1. Pt2CuAl (space group P4/mmm), Ag substituting for Pt, 1 in 16: LDA density of electronic states g(E) within roughly 0.4 eV on either side of the Fermi level 0.199 states/eV per atom
2. cubic RuAg2 (111) (space group Fm-3m, cubic), slab thickness = 14.4 Å: PBE surface energy γ 0.81 J m-2